Simulation summary

Compound; Symmetry; System; Theory; Mean density of states in a window of roughly ±0.4 eV centred on EF [states/eV per atom]
Rh3 V1; P6₃/mmc; neutral interstitial nitrogen (Nᵢ), cell size N_atoms = 24; HSE03; 0.582
P3 Rh4 Sr1; P4/mmm; -; r²SCAN-L; 0.389